Calculated properties

crystal  case  functional  mean length of the W-W bonds anchoring it to the surface, before the kick [Å]  mean length of its W-F bonds to the surface before the kick [Å]  Bader partial charge on the recoil tungsten atom before it is kicked [e]  mean partial charge from Bader analysis on the fluorine attached to it before momentum transfer [e]  mean partial charge from Bader analysis on the tungsten attached to it before momentum transfer [e]
pristine W(110) after an uptake of 7.1 F atoms nm⁻²  recoil ejection of W from the surface, W given momentum along the outward surface normal, 10 W-W and 2 W-F bonds to the rest of the surface, Δz = 1.55 Å below the highest atom, 0.85 nm² cell, 0 K  r2SCAN meta-GGA  2.93  2.25  0.35  -0.69  0.19